DFT results

PBE run on cerium hexaboride (CeB6) (Pm-3m) finished: net spin moment = 0.1 Bohr magnetons per atom
PBE run on Ca2TiSnO6 (P4/mmm), at 12 GPa (remark: doubtful) finished: electron effective mass m* = 0.63 m0
PBEsol run on RbKPtI6 (F-43m), +1.5% uniaxial strain along [111], other dimensions held (remark: doubtful: the gap is so narrow that the bands may be inverted) finished: electron effective mass m* = 0.29 m0
LDA run on CdMn5Se (P4/mmm) finished: net spin moment = 0.0 Bohr magnetons per atom